Calculated properties

CaH₂ (Fm-3m) by HSE06 with spin-orbit coupling where it matters, averaged at 300 K, over all directions -> ⟨mh*⟩ (HSE06) 0.30 mₑ
CaSnSeS (R3m) by r2SCAN+rVV10 -> formation energy from the elements -1.37 eV/atom
Ba₂O₅Y₂ (Pbam) by DFT (r2SCAN) -> magnetic moment per atom 0.00 μB/atom
CsSr3Ge4 (Pmmn) by DFT (r2SCAN) -> bulk modulus B 27 GPa
AlLiNi₂(110) (Fm-3m) by DFT (r2SCAN) -> vacuum work function 4.19 eV
NiO₄W (P-42₁m) by r2SCAN+U -> D_calc 7.85 g cm⁻³, E_hull (compound itself excluded from the hull) 38 meV atom⁻¹
CrMg₁₁S₁₆Zn₄ (I4/mmm) by DFT (r2SCAN) -> average volume per atom 17.2 Å³ per atom
AlGaO₆Sc₂ (P31m) by HSE06+D3 -> average volume per atom 10.3 Å³ per atom
InS₆Ta₃(0001) (P-62m) by DFT (r2SCAN) -> vacuum work function 4.52 eV
LiCrTe2 (P-3m1), interstitial H by DFT (r2SCAN) -> H binding energy (one added atom) -1.27 eV, relaxation volume Ω_rel of an interstitial hydrogen atom 9.5 Å3, change in total magnetic moment of the cell on adding one H atom 1 Bohr magnetons
CsZr9Bi6N6 (P31m) by DFT (r2SCAN) -> formation energy from the elements -1.19 eV/atom
CaLi₂RuSi (P4/nmm) by DFT (r2SCAN) -> shear modulus 16 GPa, E 42 GPa
As₄CsNb₄Ta₁₄W₄ (P4/mmm) by DFT (r2SCAN) -> bulk modulus B 99 GPa
Bi₇K₃Na₃Te₁₄ (R-3) by r2SCAN+rVV10 -> D_calc 6.02 g cm⁻³, E_hull (compound itself excluded from the hull) 31 meV atom⁻¹, cohesive energy Ec 2.79 eV/atom, N(EF) 0.50 per eV per atom
PtSc (P6₃/mmc) by DFT (r2SCAN) -> magnetic moment per atom 0.00 μB/atom
Ag₂AlBSe₄ (I-4) by r2SCAN+rVV10 -> D_calc 5.48 g cm⁻³, E_hull (compound itself excluded from the hull) 33 meV atom⁻¹, cohesive energy Ec 3.80 eV/atom